Within DFT (r2SCAN), oxygen-vacancy–sulfur complex near the interface of an amorphous Al2O3 film on amorphous SiO2 (z = 0.6 Å into amorphous Al2O3, with z = 0 at interface 1) (remark: one site in one model; a metastable level in HSE06; the glass itself may hold the carrier; includes a wider rearrangement of the stack; its depth differs with its charge; the same calculation in HSE06 missed its lab check) is found to have a transition level above valence band of amorphous Al2O3 (+2/+1) of 0.33 eV.